Simulation summary

Compound, System, Theory, Remark, Quadrupole coupling C_Q of ¹¹⁵In [MHz]
InGaZnO4 in a low-density amorphous state at 5.24 g/cm³, "In atom (bonded to 5 O; 2.36 Å from the defect) at an O vacancy (charge +2; the missing O was bonded to 1 In and 2 Zn; nearest metals Zn at 2.2 Å, In at 2.4 Å, Zn at 3.0 Å, Ga at 3.1 Å and Ga at 3.2 Å)", LAK on r²SCAN geometries, "such values missed their lab check, which had only other elements; a learned potential made the glass", -307